| crystal | functional | result |
|---|---|---|
| cubic Y₂Ti₂O₇(100)/cubic AgSbF₆(100) heterojunction | r2SCAN+rVV10 with HSE06 band edges | valence band offset (Y₂Ti₂O₇ relative to AgSbF₆) 1.34 eV; conduction band offset (Y₂Ti₂O₇ relative to AgSbF₆) 2.50 eV |
| P63/mmc Zr2N2S(0001) on R-3m Sb2Te3(0001) | r2SCAN+rVV10 with HSE06 band edges | valence band offset (Zr₂N₂S relative to Sb₂Te₃) -0.688 eV; conduction band offset (Zr₂N₂S relative to Sb₂Te₃) 0.531 eV |
| Pnma SrH2(100) on Fd-3m Ge(110), fit 2 | r2SCAN+rVV10 with HSE06 band edges | valence band offset (SrH₂ relative to Ge) -1.78 eV; conduction band offset (SrH₂ relative to Ge) 1.76 eV |
| α-Li₃N(101̄0)/α-Cr₂O₃(101̄1) heterojunction | r2SCAN+rVV10 with HSE06 band edges | valence band offset (Li₃N relative to Cr₂O₃) 1.02 eV; conduction band offset (Li₃N relative to Cr₂O₃) -1.52 eV |
| tetragonal HfO₂(100)/trigonal BeF₂(101̄0) heterojunction | r2SCAN+rVV10 with HSE06 band edges | valence band offset (HfO₂ relative to BeF₂) 2.94 eV; conduction band offset (HfO₂ relative to BeF₂) -1.82 eV |
| monoclinic Nb₂O₅(111)/β-TeO₃(011̄2) heterojunction | r2SCAN+rVV10 with HSE06 band edges | valence band offset (Nb₂O₅ relative to TeO₃) 0.889 eV; conduction band offset (Nb₂O₅ relative to TeO₃) 1.85 eV |
| cubic SrTe(100)/cubic Ag₂O(100) heterojunction, coincidence cell 2 | r2SCAN+rVV10 with HSE06 band edges | valence band offset (SrTe relative to Ag₂O) 0.307 eV; conduction band offset (SrTe relative to Ag₂O) 1.47 eV |
| tetragonal Ca₄Sb₂O(001)/cubic SrO(100) heterojunction | r2SCAN+rVV10 with HSE06 band edges | valence band offset (Ca₄Sb₂O relative to SrO) 3.34 eV; conduction band offset (Ca₄Sb₂O relative to SrO) -0.0708 eV |
| zinc-blende ZnTe(110)/tetragonal ZnP₂(001) heterojunction | r2SCAN+rVV10 with HSE06 band edges | valence band offset (ZnTe relative to ZnP₂) 0.151 eV; conduction band offset (ZnTe relative to ZnP₂) 0.0603 eV |
| P63/mmc WS2(0001) on I4/mmm Sr3Ti2O7(001) | r2SCAN+rVV10 with HSE06 band edges | valence band offset (WS₂ relative to Sr₃Ti₂O₇) -0.310 eV; conduction band offset (WS₂ relative to Sr₃Ti₂O₇) -2.26 eV |
| Pmc21 AlInN2(100) [wurtzite (11-20)] on Fm-3m BaO(100) | r2SCAN+rVV10 with HSE06 band edges | valence band offset (AlInN₂ relative to BaO) 1.57 eV; conduction band offset (AlInN₂ relative to BaO) 0.861 eV |
| cubic Cu₃VS₄(110)/hexagonal WS₂(0001) heterojunction | r2SCAN+rVV10 with HSE06 band edges | valence band offset (Cu₃VS₄ relative to WS₂) 0.630 eV; conduction band offset (Cu₃VS₄ relative to WS₂) 1.13 eV |